Pb3Si3Sn2 in No. 8 by DFT-PBEsol → ΔHf 0.33 eV per atom